Co2NbV (P4/mmm) was studied in AM05, where its electronic density of states near the Fermi level (within about 0.4 eV) equals 1.206 states/eV per atom.
Within r2SCAN meta-GGA, BeLiNaS2 (Ima2) is found to have an average nearest-neighbor distance around Li (CN = 10) of 2.912 Å.
ordered WOI0.5Br1.5 (P1) was studied in DFT-LDA, where its formation energy from the elements equals -1.56 eV/atom.
Within r²SCAN+SOC, Au2GeSe2Te (Imm2) is found to have a formation energy from the elements of -0.02 eV/atom.
MoNi2 (Fd-3m) (lattice fixed to that of NbNi2) was studied in HSE06 hybrid DFT (remark: doubtful; without LO-TO splitting), where its highest optical phonon frequency at Γ equals 418 cm-1.
Within PET-OMAD-S (machine-learned potential), Cu3AlGa2S6 (C2/m) is found to have a bulk modulus K of 75 GPa.
Within HSE06 hybrid DFT, SrAl2As2 (P63/mmc) is found to have a calculated min. direct gap of 1.364 eV.
AlCuMg (Imma) was studied in DFT (PBEsol), where its aggregate compressional wave velocity V_P equals 6.324 km/s, its v_t (polycrystal) equals 3.715 km/s and its Debye temperature derived from elastic moduli equals 491.7 K.
Within HSEsol, TaW2Cr (Imm2) is found to have a calculated bandgap of 0.00 eV.
ordered Nb0.5Ta1.5Si (Fmm2) was studied in HSE06 hybrid DFT, where its calculated bandgap equals 0.00 eV.
Within PET-MAD-S 1.6 (machine-learned potential), CdCl3Cs2I (I4mm) is found to have a min. optical phonon freq. at Γ (imag. as negative) of 36.48 cm-1.
Al2FePd (P4/mmm) was studied in DFT-LDA, where its formation energy from the elements equals -0.74 eV/atom.
C3Mo3NbTa2 (P3m1) was studied in mBEEF, where its electronic density of states near the Fermi level (within about 0.2 eV) equals 0.352 states/eV per atom.
MgPb4Se5 (R3m) was studied in r2SCAN meta-GGA, where its formation energy from the elements equals -0.66 eV/atom.
Within r2SCAN meta-GGA, MgP4 (P21/c) is found to have a min. optical phonon freq. at Γ (imag. as negative) of 128.0 cm-1, an average lattice thermal conductivity at 300 K of 7.911 W m-1 K-1 and a Tr(κ_L)/3 at 300 K with zero isotopic mass variance of 7.981 W m-1 K-1.
Sr2Au (I4/mmm) was studied in SevenNet-l3i5 (machine-learned potential), where its arithmetic mean of the Voigt and Reuss shear moduli equals 13.47 GPa, its Hill Young's modulus E_H equals 34.44 GPa, its stiffness matrix element C11 equals 45.62 GPa, its stiffness matrix element C12 equals 10.71 GPa, its stiffness matrix element C13 equals 17.21 GPa and its stiffness matrix element C33 equals 53.34 GPa.
Within r2SCAN meta-GGA, CuInSTe (I212121) is found to have a volume of 25.5 A^3/atom.
Within DFT (PBEsol), In2PtRhTi2 (P-6m2) is found to have a formation energy from the elements of -0.54 eV/atom.
Within PET-OMat-S (machine-learned potential), AlHf2N MAX phase (P63/mmc) is found to have a volume of 15.8 A^3/atom.
Within DFT (PBEsol), Ge4Si2Ta3 (C222) is found to have a volume of 15.3 A^3/atom.
rock-salt MgSe (-4.5% axial strain along [111] at fixed cross-section) was studied in r2SCAN meta-GGA, where its strain-induced change in total energy equals 17.77 meV/atom and its uniaxial stress (tension positive) equals -6.331 GPa.
FrI2K (R-3m) was studied in DFT (PBEsol), where its formation energy from the elements equals -1.61 eV/atom.
Within DFT (PBEsol), Al8Nb2Ni (P4/mmm) (remark: without LO-TO splitting) is found to have a highest optical phonon frequency at Γ of 371 cm-1.
Ca2LaYZn2 (Pm) was studied in optB88-vdW, where its electronic density of states near the Fermi level (within about 0.4 eV) equals 1.000 states/eV per atom.